* YPt$_6$Ga$_4$ (P$\bar{6}$m2, no. 187): DFT (r2SCAN) modulus of rigidity (G) 46.3 GPa, modulus of elasticity in tension 128 GPa, Poisson ratio (ν) 0.38, theoretical density 14.2 g/cc, K 182 GPa, elastic anisotropy index Aᵁ 0.09